Calculated properties

1. Al3Sc (space group Pm-3m), coherent twin boundary on (111), under 3% compressive strain along the plane's normal, counting the work against that constant stress: DFT (r2SCAN) (remark: not checked against measurements) fault energy per unit area 36.4 mJ/m²